Q: What does hybrid DFT (HSE06) give for oxygen substituting for phosphorus (O(P)) in GaP (remark: this method missed its lab check)?
A: The highest stable charge is 1 e and the lowest stable charge is -1 e.

Task: estimate the hybrid DFT (HSE06) result for copper substituting for beryllium (Cu(Be)) in α-BeO.
Answer: distance from the Cu atom to its nearest neighbour, O (charge +1) 1.81 Å, displacement of the Cu atom from the lattice site (charge +1) 0.15 Å, distance from the Cu atom to its nearest neighbour, O (charge 0) 1.84 Å, displacement of the Cu atom from the lattice site (charge 0) 0.04 Å, distance from the Cu atom to its nearest neighbour, O (charge -1) 1.92 Å and displacement of the Cu atom from the lattice site (charge -1) 0.05 Å

Q: What does hybrid DFT (HSE06) give for ZrO2:Lu,Nb (6.25 and 6.25 cat%, respectively) in the monoclinic P21/c phase (stress-free, one quasi-random Zr28Lu2Nb2O64 cell) (remark: not checked against measurements)?
A: The shortest edge of the pseudocubic cell is 5.149 Å, the middle edge of the pseudocubic cell is 5.196 Å and the longest edge of the pseudocubic cell is 5.326 Å.

Q: What does r2SCAN+rVV10 give for a loss peak (mostly the rock of CH3 bonded to N) in the infrared difference spectrum (after less before, reacting groups only, field normal to the surface, 20 cm-1 line width) of the step NMe2* + H* → HNMe2 (earlier: HNMe2 dissociates at a bond to H) on bare Ru(0001) (1.0 nm² cell) (remark: not checked against measurements; the product may have lower forms)?
A: The infrared intensity lost (per cell, as that of one line of the same height) is 5.7 km/mol.

Q: What does RPBE//rev-vdW-DF2 give for H transfer from adsorbed CH3NH to the Si/Ti-terminated C54-TiSi2(131) surface (unit cell with a < b < c) to give CH2NH* and H* (remark: not checked against measurements)?
A: The reaction energy (each species adsorbed separately) is 0.36 eV.

Task: estimate the r2SCAN+rVV10 result for the etch step (*Si)2(*SiH)Si(OH) + HF(g) + H2O(g) → (*Si)(*SiH)SiF(OH) + *SiH + H2O(g) (HF breaking the Si-Si back bond, with H2O as the proton's relay) on Si(100)-(2×1) with mixed OH/H termination, one OH and one H on every dimer, all OH on a common side of the row (1.18 nm² cell).
Answer: zero-point correction to the activation barrier (from the adsorbed state) -0.05 eV, zero-point correction to the transition-state energy (relative to the separated reactants) 0.14 eV, zero-point correction to the co-adsorption energy of both molecules before reaction 0.19 eV and zero-point correction to the reaction energy (from the separated reactants to the separated products) 0.04 eV

Q: What does scalar-relativistic LDA give for an isolated pair of neutral Cl and K atoms (lowest electronic state found, spin-unrestricted) (remark: unlike r2SCAN's)?
A: The net number of unpaired spins (0.7 Å apart) is 2 and the net number of unpaired spins (1 Å apart) is 0.00.

Task: estimate the HSE06 ΔSCF result for an O atom (bonded to 1 Ga at 1.90 Å and 3 Hf at 2.10 to 2.49 Å; 0.9 Å into the amorphous HfO2 from the interface at the Ga face (0001) of GaN) in a stack of HfO2 on (0001) GaN (remark: atoms' shifts narrowly missed their lab check; one small model of the interface).
Answer: core-level O 1s binding-energy shift (relative to the mean line inside the amorphous HfO2) 0.43 eV

Q: What does PBEsol ΔSCF on HSE06 geometries give for an added N atom (bonded to 2 Ga at 1.86 to 1.88 Å, 1 Zn at 2.09 Å and 1 In at 2.16 Å; 6.2 Å into the amorphous InGa3Zn2O8 from the interface) at an O vacancy with added N (charge -1; 6.2 Å into the amorphous InGa3Zn2O8 from the interface) in a stack of amorphous HfO2 on amorphous InGa3Zn2O8 (remark: atoms' shifts narrowly missed their lab check; one small model of the interface; includes a wider rearrangement of the stack)?
A: The core-level N 1s binding energy (from the valence band maximum of amorphous InGa3Zn2O8, calibrated to one measured line) is 395.52 eV.

Q: What does CCSD(T)//PBE0-D3(BJ) give for the gas-phase reaction Ge(NEtMe)2 → GeH(NEtMe) + MeN=CHMe (remark: not checked against measurements)?
A: The activation enthalpy at 298 K (one step) is 153.2 kJ/mol.

Q: What does ωB97X-D3(BJ) give for gaseous In(iPr-fmd)2⁻ (singlet, rearranged, anion of: bis(N,N'-diisopropylformamidinato)indium)?
A: The Hirshfeld charge on the In atom is 0.14 e.

Task: estimate the DFT (r2SCAN) result for tetragonal (P42/nmc) Hf0.75Zr0.25O2 with uncompensated vacancies on 1.56% of the O sites (stress-free, one quasi-random Hf24Zr8O63 cell) (remark: not checked against measurements).
Answer: shortest edge of the pseudocubic cell 5.064 Å, middle edge of the pseudocubic cell 5.064 Å and longest edge of the pseudocubic cell 5.203 Å

Task: estimate the DFT (r2SCAN) result for an O atom (bonded to 4 In; 3.13 Å from the defect) at an O vacancy holding two H (charge +2; as one H on metal and a hydroxyl; the missing O was bonded to 4 In; nearest metals In at 1.9 Å, In at 2.2 Å, In at 2.3 Å, In at 2.5 Å and In at 3.7 Å) in In2O3 (amorphous) (remark: not checked against measurements; a learned potential made the glass; without the cell's charged background, about 0.2 eV higher per unit of positive charge; with the core hole its sign may differ).
Answer: initial-state O 1s binding-energy shift (relative to its element's mean in the defect-free film) 0.34 eV and initial-state O 1s binding-energy shift (relative to the same atom without the defect) 0.31 eV

Q: What does hybrid DFT (HSE06) give for zirconium substituting for silicon (Zr(Si)) in β-Si3N4 (in its lowest form at each charge) (remark: not checked against measurements)?
A: The relaxation volume (charge 0) is 12.6 Å³, the slope of the formation energy with tensile biaxial strain in the (001) plane (charge 0) is -257 meV/%, the slope of the formation energy with tensile strain under uniaxial stress along [100] (charge 0, minimum over orientations) is -127 meV/% and the slope of the formation energy with tensile strain under uniaxial stress along [100] (charge 0, maximum over orientations) is -47 meV/%.

Q: What does rev-vdW-DF2//r2SCAN+rVV10 give for the reaction MoF5* + H2 → MoHF4* + HF on NH2/NH3-terminated AlN(0001) (75%/25% of top-layer Al sites) after N-H* + MoF6 → N-MoF5* + HF (1.00 nm² cell) (remark: not checked against measurements; the polar slab has an unscreened field; the precursor's own reaction is doubtful; the reference surface relaxed to a lower form)?
A: The reaction energy (from the separated reactants to the separated products) is 1.02 eV.

Q: What does DFT (r2SCAN) give for an O atom (bonded to 3 Ga; 3.49 Å from the defect) at an O vacancy holding two H (charge +2; as one H on metal and a hydroxyl; the missing O was bonded to 3 Ga; nearest metals Ga at 2.0 Å, Ga at 2.2 Å, Ga at 2.6 Å, Ga at 3.2 Å and Ga at 3.4 Å) in amorphous In-Ga oxide (In:Ga = 1:5) (remark: not checked against measurements; a learned potential made the glass; without the cell's charged background, about 0.2 eV higher per unit of positive charge; with the core hole its sign may differ)?
A: The initial-state O 1s binding-energy shift (relative to its element's mean in the defect-free film) is 0.90 eV and the initial-state O 1s binding-energy shift (relative to the same atom without the defect) is -0.23 eV.

Q: What does r2SCAN (VASP) give for substitutional Sc on the Si site at the (4,4) quadruple Shockley stacking fault on the (0001) plane in SiC (P6_3mc, No. 186) (4H polytype, Zhdanov numbers counted towards the Si face, charge -1, relative to its cubic site in the bulk on the polar fault's lower-energy side) (remark: not checked against measurements; uncertain by about 0.01 eV from the potential step across the fault)?
A: The site energy (0.9 Å from the fault's middle towards the anion face, in hexagonal stacking) is 0.383 eV, the site energy (1.6 Å from the fault's middle towards the cation face, in cubic stacking) is 0.148 eV, the site energy (3.5 Å from the fault's middle towards the anion face, in cubic stacking) is 0.395 eV, the site energy (4.1 Å from the fault's middle towards the cation face, in cubic stacking) is 0.359 eV and the site energy (14.2 Å from the fault's middle towards the cation face, in hexagonal stacking) is 0.257 eV.

Q: What does optB86b-vdW on r2SCAN geometries give for sodium substituting for zirconium (Na(Zr)) in ZrN (Fm-3m, No. 225) (rich limits set by the pure elements or spontaneous vacancies, ignoring other compounds) (remark: not checked against measurements)?
A: The solution energy (Zr-rich, Na from bulk Na) is 1.91 eV and the solution energy (N-rich, Na from bulk Na) is -0.91 eV.

Task: estimate the transition-state theory on rev-vdW-DF2//r2SCAN+rVV10 result for the reaction PhPO3H2 → C6H6O3P* + H* (by O-H scission; PhPO3H2 = phenylphosphonic acid) on bare W(110) (1.13 nm² cell, gas at 10 Pa) (remark: this method missed its lab check on sticking probabilities).
Answer: log10 of the rate constant of the reaction from the adsorbed state in s⁻¹ (250 °C) 13.0, log10 of the reverse rate constant in s⁻¹ (250 °C) -4.1 and log10 of the reaction probability per collision (250 °C) 0.0

Task: estimate the rev-vdW-DF2 result for SiMe3(NEt2) adsorbed on bare TiN(100) (coverage 0.86 per nm², intact) (remark: the same calculation in r2SCAN+rVV10 missed its lab check).
Answer: adsorption energy (negative if bound) -0.76 eV

Task: estimate the DD-r2SCAN result for a zirconium-site vacancy (V(Zr)) in ordered Hf0.5Zr0.5O2 (Pc, No. 7) (an ordered alloy, in its lowest form at each charge) (remark: not checked against measurements).
Answer: lowest principal value of the elastic dipole (positive if it expands the crystal) (charge -2, Fermi level at the valence band top) -3.5 eV, middle principal value of the elastic dipole (positive if it expands the crystal) (charge -2, Fermi level at the valence band top) 8.1 eV and highest principal value of the elastic dipole (positive if it expands the crystal) (charge -2, Fermi level at the valence band top) 19.0 eV

Q: What does rev-vdW-DF2//r2SCAN+rVV10 give for Et2O adsorbed on α-cristobalite SiO2(101) with 4.9 single silanols per nm² (coverage 0.61 per nm², intact) (remark: the same calculation in r2SCAN+rVV10 missed its lab check)?
A: The adsorption energy (negative if bound) is -0.73 eV.

Q: What does ωB97M-V/SMD//B3LYP-D4 give for the breaking of the Si-C bond in a cluster model of SiC or SiCO, Si(OH)3-CH2SiH3, by H2O in the aqueous phase (3 further explicit waters, in pure water, associative path) (remark: this method missed its lab check)?
A: The electronic energy of the reactant complex relative to the separated reactants is -42.8 kJ/mol, the electronic energy of the first transition state relative to the separated reactants (Si-O forms and 2 H transfers) is 49.7 kJ/mol, the electronic energy of the intermediate relative to the separated reactants (adduct) is 44.5 kJ/mol, the electronic energy of the second transition state relative to the separated reactants (Si-C breaks and 2 H transfers) is 130.8 kJ/mol and the electronic energy of the product complex relative to the separated reactants is -116.1 kJ/mol.

Task: estimate the DD-r2SCAN result for a substitutional Tc impurity at the Ga site in GaN (lowest formation energy configuration for each q) (remark: not checked against measurements).
Answer: lowest principal value of the elastic dipole (positive if it expands the crystal) (charge +2, Fermi level at the valence band top) 0.8 eV, middle principal value of the elastic dipole (positive if it expands the crystal) (charge +2, Fermi level at the valence band top) 8.8 eV and highest principal value of the elastic dipole (positive if it expands the crystal) (charge +2, Fermi level at the valence band top) 8.8 eV